Q: What does DFT-PBEsol give for a neutral platinum monovacancy (V_Pt) in In1 Pt2 Sc1 Sr1 (space group I-4m2) (25-atom supercell, elemental reference states)?
A: The formation energy is 2.37 eV.